First-principles data

r2SCAN solubilities by mass action, with pair-diffusion equations predicts that diffused junction in Ge (N_Ga = 4×10²⁰ cm⁻³ in a 60 nm starting layer, substrate N_P = 1×10¹⁷ cm⁻³, T_anneal = 850 °C, t_anneal = 0.003 s) has an active dopant at the surface of 39.9 10¹⁹ cm⁻³.
r2SCAN solubility by mass action in a pair-diffusion simulation gives 60 nm P-doped Si layer (1×10²¹ cm⁻³) on a substrate doped with B (2×10¹⁸ cm⁻³) after annealing at 1250 °C for 0.001 s with the interstitial concentration scaled by a factor of 0.55 an active dopant at the surface of 32.2 10¹⁹ cm⁻³.
VASP (LDA) predicts that diffused junction in Ge (N_P = 3×10²⁰ cm⁻³ in a 30 nm starting layer, substrate N_Al = 1×10¹⁷ cm⁻³, T_anneal = 800 °C, t_anneal = 10 s) has an active dopant at the surface of 7.38 10¹⁹ cm⁻³.
r2SCAN solubility by mass action in a pair-diffusion simulation predicts that 20 nm of Si with 5×10²⁰ cm⁻³ P on 1×10¹⁸ cm⁻³ In, after 0.0035 s at 1250 °C has an active dopant at the surface of 32.3 10¹⁹ cm⁻³.